Computed values

BEEF-vdW predicts that the (10-11) surface of Pt3Zn2 (R-3m) (4.8 Å film) has a vacuum work function of 5.0 eV. DFT (r2SCAN) predicts that the (100) surface of Co4PtNi8 (C2/m) (3.9 Å film) has a specific surface energy of 2.6 J m-2. optB86b-vdW gives manganese monogermanide (101̄0) (#191) (15.9 Å thin film) a vacuum work function of 4.5 eV. DFT-PBEsol predicts that Ta₅ZrC₆ (010) (#65) (6.7 Å thin film) has a specific surface energy of 1.9 J m-2. TASK predicts that the (10-10) surface of Rb2LiCrI6 (P-3m1) (20.5 Å film) has a magnetic moment of 0.3 μ_B/atom. PBEsol+D3(BJ)-ATM gives Cu₂UP₂ (112̄0) (#164) (7.7 Å thin film) a calculated bandgap of 0.0 eV. HISS predicts that Mg₂SrAs₂ (#164) has a calculated lowest direct band-gap energy E_dir of 2.734 eV. SCAN predicts that Sc substituting for Ca in Ca3AuSn3Ge2 (P31m) (1 in 9) has a density of states within about 0.4 eV of the Fermi energy of 0.380 states/eV per atom.